{"compound": "MgZn2P2", "space_group": "P-3m1, #164", "method": "r²SCAN", "harmonic mean of the directional hole effective masses [m_e]": 0.316}
{"compound": "LaLuSeS", "space_group": "Cm, #8", "method": "HSE06", "mean atomic volume [Å³/atom]": 23.6}
{"compound": "CuHg2BS4", "space_group": "I-4, #82", "method": "r²SCAN", "Voigt–Reuss–Hill shear modulus [GPa]": 29.82, "Hill-averaged Young's modulus [GPa]": 79.66, "stiffness matrix element C11 [GPa]": 113.4, "stiffness matrix element C12 [GPa]": 68.96, "stiffness matrix element C13 [GPa]": 67.46}
{"compound": "LiBaAlSb2", "space_group": "I-4m2, #119", "method": "ωB97X", "theoretical minimum vertical band gap [eV]": 4.666}